Computed values

α-cristobalite SiO2(101) surface with 4.9 single silanol groups per nm², band of the bend of OH bonded to Si (mixed with the Si-O stretch of OH bonded to Si; motion of the slab's own bonds; the 4th highest in wavenumber of 6 such; one mode per cell) at the reacting site before the step Si-O-H* + HfCl4 → Si-O-HfCl3* + HCl (earlier: SiCl4 binds at O-H and loses Cl as HCl, then H2O replaces the grafted group's Cl with OH, releasing HCl (three times)), 1.6 nm² per periodic cell by r²SCAN+rVV10 (remark: such values missed their lab check in r2SCAN+rVV10) => harmonic vibrational frequency 999 1/cm